{"formula": "BaGeAs", "case": "(11-20) film, about 9 Å thick, with P for the outermost As", "xc": "HSE06 hybrid DFT", "density of electronic states g(E) within roughly 0.2 eV on either side of the Fermi level [states/eV per atom]": 0.296}
{"formula": "NaBa₃Ru₂O₉", "sg": "P3̄m1, No. 164", "case": "Sr on the Ba site (site 1 of 2), 1/6 substitution", "xc": "vdW-DF", "density of electronic states g(E) within roughly 0.4 eV on either side of the Fermi level [states/eV per atom]": 0.648}
{"formula": "Y₃In₃TiS₈", "sg": "R3̄m, No. 166", "case": "neutral Ti on the In site, 30-atom supercell", "xc": "r2SCAN+rVV10", "total spin moment per cell [Bohr magnetons]": 3, "maximum atom-resolved spin moment [Bohr magnetons]": 1.675}
{"formula": "cabriite (Pd₂CuSn)", "xc": "DFT (PBEsol)", "density of electronic states g(E) within roughly 0.4 eV on either side of the Fermi level [states/eV per atom]": 0.455}